Computed values

1. Ti2Ag [I4/mmm]: r²SCAN plasma energy 4.0 eV, root mean square Fermi speed 0.45 ×10⁶ m/s, states of both spins at Fermi level 0.52 per eV per atom, electron phonon coupling lambda 0.30, transport electron phonon coupling 0.31, phonon energy below which half of the transport coupling lies 16 meV
2. Ba2PtHfO6 [Fm-3m], at 600 K: r²SCAN lattice thermal conductivity 4.3 W/(m K), isotopically pure lattice thermal conductivity 4.3 W/(m K), lattice thermal conductivity in 100 nm grains 3.4 W/(m K), lattice thermal diffusivity 1.5 mm²/s, isochoric heat capacity 2.84 MJ/(m³ K), heat capacity weighted anharmonic linewidth percent of frequency 3.5
3. ScHCl [R-3m], holes: r²SCAN with spin–orbit coupling (remark: The undoped crystal's own electrons and holes change the coefficient by 10 μV/K or more up to 10²⁰ per cm³ at 300 K, up to 10²¹ at 600 K and up to 10²¹ at 900 K, and the second set's often at heavier doping and lower temperature too. Those values, of which some even have their sign reversed, hang on the overlap, and on giving electrons and holes the same relaxation time. r2SCAN can close a real gap. HSE06 gives these bands no gap) Seebeck coefficient at 600 K (doping 1e+18 per cm³) -39 μV/K, Seebeck coefficient at 600 K (doping 1e+19 per cm³) -39 μV/K, Seebeck coefficient at 600 K (doping 1e+20 per cm³) -36 μV/K, Seebeck coefficient at 600 K (doping 1e+21 per cm³) 6 μV/K
4. BaYAgTe3 [Cmcm]: HSE06 with spin–orbit coupling undoped Seebeck coefficient with scattering by density of states (600 K) 341 μV/K, undoped Seebeck coefficient with scattering by density of states (900 K) 136 μV/K